Calculated properties

Crystal  Space group  Theory  Remark  Energy relative to the P422 ordering [meV atom⁻¹]
Ag₃AuIn₈  I4₁22, #98  HSE06 hybrid DFT  doubtful: it includes the strain energy of another functional's geometry  0.106